Simulation summary

Formula & Symmetry & Case & Method & Remark & Result \\
\hline
Co8Cu & I4/mmm & - & BEEF-vdW & doubtful: it includes the strain energy of another functional's geometry & enthalpy of formation 0.06 eV/atom \\
triclinic RuSc5 & P-1 & - & r2SCAN+rVV10 & - & atomic volume 21.9 Å3/atom \\
FeCoPtNi & R3m & (11-20) surface, 6.5 Å film & PBEsol & - & electron work function 4.73 eV \\
Ga4PAs3 & P3m1 & neutral P-on-Ga antisite (site 7 of 8), 48-atom cell, from the pure elements & r²SCAN & - & E_f 2.81 eV \\
MgNi4Sb & F-43m & In substituting for Mg, 1 in 4 & r²SCAN & - & density of states N(E) averaged over approximately E_F ± 0.4 eV 0.900 states/eV per atom \\
Pt9AlSn2 & P4/mmm & - & LDA & - & density of states N(E) averaged over approximately E_F ± 0.4 eV 0.411 states/eV per atom \\
orthorhombic ordered Rb0.5K0.5C & Pnma & (010) slab, 8.6 Å thick film & HISS & - & IP 4.77 eV \\
CuTiGe & P63mc & (11-20) surface, 8.1 Å film & PBEsol & - & theoretical energy gap 0.00 eV \\
monoclinic Cd3SSe4Zn2 & Cm & neutral missing zinc atom (site 1 of 2), 30-atom supercell, elemental reference states & HSE06 & doubtful: it includes the strain energy of another functional's geometry & E_f 4.44 eV \\
rhombohedral Ag2CaGa & R-3m & (10-10) slab, 7.8 Å thick film & LDA & - & electron work function 3.46 eV \\
orthorhombic Ag2CrF8Ga & Cmmm & - & r²SCAN & - & lattice parameter a 7.410 Å; unit-cell parameter b 7.563 Å; cell length c 6.035 Å \\
AuBa2Mg & - & slab model of the (110) surface, ~8 Å thick, indexed on the ordered crystal's axes & rev-vdW-DF2 & - & density of states N(E) averaged over approximately E_F ± 0.2 eV 1.132 states/eV per atom \\
monoclinic Al7As3P4 & C2 & tin incorporated on the phosphorus sublattice (site 2 of 2), sublattice concentration 1/8 & PBEsol & doubtful: it relaxed to a cell whose proportions differ from the given one's by over 8% & net magnetic moment of the simulation cell (spin only) 0.131 μ_B; highest spin moment of any atom 0.025 μ_B \\
monoclinic Cl6CsV & C2/m & - & PBEsol & without LO-TO splitting & ω_max(Γ) 343 cm-1 \\
tetragonal CLa2MgMn & P4/mmm & nitrogen incorporated on the carbon sublattice, sublattice concentration 1/6 & HSE06 & doubtful: it includes the strain energy of another functional's geometry & energy of substitution -2.28 eV \\
TaW5Mo2 & I4/mmm & neutral W-on-Mo antisite, 32-atom cell & PBEsol & - & density of states N(E) averaged over approximately E_F ± 0.4 eV 0.443 states/eV per atom \\